Computed values

A neutral zinc vacancy defect (VZn) in Rb2Zn2OS2 (No. 12) (28-atom cell) was studied in LDA (remark: doubtful: the moment doesn't fit the electron count, so bands are partly filled on this k-mesh), where its net spin moment of the cell equals 1.334 μB and its largest spin moment on one atom equals 0.538 μB. Within LDA, a neutral lanthanum vacancy defect (VLa) in BaMgLa2O5 (No. 71) (45-atom cell) is found to have a net spin moment of the cell of 3 μB and a largest spin moment on one atom of 0.419 μB. Within r2SCAN+D3(BJ), tin substituting for antimony (SnSb) (site 2 of 4) in In2Al3PSb4 (No. 44) (1 in 20) (remark: doubtful) is found to have a net spin moment of the cell of 0.202 μB and a largest spin moment on one atom of 0.026 μB. Iron substituting for aluminum (FeAl) in zinc aluminate spinel (No. 227) (1 in 16) was studied in r2SCAN+rVV10, where its net spin moment of the cell equals 5 μB and its largest spin moment on one atom equals 4.059 μB. A neutral aluminum vacancy defect (VAl) in BaAl2Se2Te2 (No. 66) (28-atom cell) was studied in LDA, where its net spin moment of the cell equals 0.985 μB and its largest spin moment on one atom equals 0.170 μB. A neutral chromium vacancy defect (VCr) (site 3 of 3) in TlCr5S8 (No. 12) (28-atom cell) was studied in HSE06 (remark: not the ground state; doubtful: a reported test of magnetic order or of stability may not show what is said of it), where its net spin moment of the cell equals 24 μB. Within r²SCAN, a neutral indium vacancy defect (VIn) (site 1 of 2) in ordered Sc0.5In0.5N (No. 47) (24-atom cell) (remark: doubtful: the moment doesn't fit the electron count, so bands are partly filled on this k-mesh) is found to have a net spin moment of the cell of 2.78 μB and a largest spin moment on one atom of 0.510 μB. A neutral strontium vacancy defect (VSr) in Sr2MnS2F2 (No. 115) (28-atom cell) was studied in r²SCAN (remark: doubtful), where its net spin moment of the cell equals 0.139 μB and its largest spin moment on one atom equals 3.769 μB. Palladium substituting for cobalt (PdCo) in Be4CoAl (No. 216) (1 in 8) was studied in r2SCAN+rVV10, where its net spin moment of the cell equals 1 μB and its largest spin moment on one atom equals 0.165 μB. A neutral Fe vacancy in Ba3SrFe2O9 (P-3m1) (45-atom cell) was studied in PBEsol+SOC (remark: not the ground state), where its net spin moment of the cell equals 19.99 μB, its largest spin moment on one atom equals 2.249 μB and its largest orbital moment on one atom, in size equals 0.006 μB. Bismuth substituting for silicon (BiSi) in Li4Ca2MgSi2N6 (No. 12) (1 in 4) was studied in r²SCAN, where its net spin moment of the cell equals 1 μB and its largest spin moment on one atom equals 0.249 μB. Within vdW-DF-C09, chlorine substituting for sulfur (ClS) (next to 1 Cr and 2 In) in a sheet of InCrS3 (1 in 12) is found to have a net spin moment of the cell of 13 μB and a largest spin moment on one atom of 3.609 μB. A neutral hydrogen vacancy defect (VH) in Mg2RuH6 (No. 225) (72-atom cell) was studied in r²SCAN, where its net spin moment of the cell equals 1 μB and its largest spin moment on one atom equals 0.276 μB. Within r²SCAN, rubidium substituting for barium (RbBa) in BaMgB2O5 (No. 5) (1 in 6) is found to have a net spin moment of the cell of 1 μB and a largest spin moment on one atom of 0.075 μB. Within PBEsol, gallium substituting for germanium (GaGe) in YAlGeO5 (No. 55) (1 in 4) is found to have a net spin moment of the cell of 0.971 μB and a largest spin moment on one atom of 0.145 μB. Indium substituting for tin (InSn) in Ca4Sn3GeN8 (No. 166) (1 in 6) was studied in PBEsol (remark: doubtful), where its net spin moment of the cell equals 0.375 μB and its largest spin moment on one atom equals 0.056 μB. Within HISS, zinc substituting for nickel (ZnNi) in LaNiO3 (No. 74) (1 in 8) is found to have a net spin moment of the cell of 6 μB and a largest spin moment on one atom of 1.599 μB. A neutral scandium vacancy defect (VSc) in ScCd3InO6 (No. 160) (44-atom cell) was studied in PBEsol, where its net spin moment of the cell equals 2.985 μB and its largest spin moment on one atom equals 0.289 μB. Within TASK, niobium substituting for calcium (NbCa) in triclinic CaGe2O5 (25% Nb) (remark: doubtful: the moment doesn't fit the electron count, so bands are partly filled on this k-mesh) is found to have a net spin moment of the cell of 2.333 μB and a largest spin moment on one atom of 1.850 μB. Within PBEsol, a neutral boron vacancy defect (VB) in Ba2SrB2O6 (No. 12) (33-atom cell) is found to have a net spin moment of the cell of 3 μB and a largest spin moment on one atom of 0.972 μB. Within r²SCAN, nickel substituting for gallium (NiGa) in wolframite-type gallium tantalate (25% Ni) is found to have a net spin moment of the cell of 3 μB and a largest spin moment on one atom of 2.017 μB. A neutral indium vacancy defect (VIn) (site 2 of 3) in ordered In0.75Al0.25N (No. 31) (32-atom cell) was studied in r2SCAN+D4, where its net spin moment of the cell equals 3 μB and its largest spin moment on one atom equals 0.656 μB. Phosphorus substituting for selenium (PSe) (next to 2 Ag, 3 Ca and 1 Y) in Ca2YAgSe4 (No. 10) (1 in 16) was studied in r2SCAN+rVV10, where its net spin moment of the cell equals 1 μB and its largest spin moment on one atom equals 0.264 μB. Within PBEsol, Cu substituting for Cd (site 1 of 3) in MgCd7O8 (P3m1) (7.14% Cu) is found to have a net spin moment of the cell of 1.062 μB and a largest spin moment on one atom of 0.600 μB.